Computed values

At the SevenNet-l3i5 (machine-learned potential) level, trigonal barium lanthanum zinc silicide (BaLaZn2Si2) (space group P-3m1) (+2% biaxial strain in the (0001) plane) shows a wavenumber of the lowest-lying optical phonon at the Brillouin zone centre (negative if imaginary) of 54.71 cm-1.

At the PBEsol level, orthorhombic tungsten molybdenum nitride (WMo3N4) (space group Cmm2) shows a Debye temperature from elastic constants of 625.9 K.

According to r2SCAN+D3(BJ)-ATM, monoclinic lutetium indium niobium oxide (LuInNb2O8) (space group Cm) has a cell volume per atom of 14 Å3/atom.

According to HSEsol, Al2HfN2 (space group C2/m) has a calculated energy gap of 0.0 eV.

According to PBEsol, rhombohedral lithium nitride (LiN3) (space group R-3m) has a wavenumber of the lowest-lying optical phonon at the Brillouin zone centre (negative if imaginary) of 111.1 cm-1, an average high-frequency dielectric constant of 2.817, a direction-averaged n(0) of 1.678 and a Δn (ne − no) of 0.563.

According to PBEsol, orthorhombic titanium molybdenum germanide (TiMoGe) (space group Pmmn) has a K0 of 182 GPa.

At the MACE-MPA-0 (machine-learned potential) level, Al5P3As2 (space group Cm) shows a wavenumber of the lowest-lying optical phonon at the Brillouin zone centre (negative if imaginary) of 95.04 cm-1.

At the optB88-vdW level, GaInNAs (space group Pmn21) shows a N(E) within ~0.4 eV of EF of 0.030 states/eV per atom.

At the PBEsol level, tetragonal intermetallic Sc2MgZn (space group P4/mmm) shows a cell volume per atom of 20 Å3/atom.

At the PBEsol level, BaNi3Ag2 (space group P6/mmm) shows a cell volume per atom of 17 Å3/atom.

At the LDA level, trigonal S (space group P3_221) (-0.75% uniaxial strain along [0001]) (remark: doubtful: it relaxed to a cell whose proportions differ from the given one's by over 8%) shows a calculated Eg^dir of 1.680 eV.

At the PBEsol level, TaPdS2 (space group P-6m2) (remark: without LO-TO splitting) shows a highest phonon wavenumber at q = 0 (without LO–TO splitting) of 482 cm-1.